Eu(NH3)2(BH4)2 [Pbcn] by r2SCAN+rVV10 -> saturation magnetic polarisation Js 0.49 T